DFT results

According to ωB97M-V//r2SCAN+rVV10, the reaction Mo(CO)6 → Mo(CO)5* + CO on amorphous SiO2 with 4.1 OH/nm² (1.45 nm² surface unit cell) (remark: r2SCAN+rVV10 missed its lab check on barriers; one patch of a glass that a learned potential made; the slab has a lower form) has an E_a from the adsorbed state of 0.99 eV and a transition-state energy relative to the separated reactants of 0.22 eV.

According to rev-vdW-DF2//r2SCAN+rVV10, the reaction H* + H* → H2(g) (recombinative desorption) at neighbouring atoms of two dimers in one row (Si-H and Si-H) on H-covered Si(001)-2×1, strained by −1.5% in its plane (surface cell area 2.29 nm²) (remark: r2SCAN+rVV10 missed its lab check on barriers) has a reaction barrier of 2.09 eV, a reverse activation barrier measured from the adsorbed final state of -0.09 eV and an overall energy barrier including desorption (largest rise from any state to a later one) of 2.26 eV.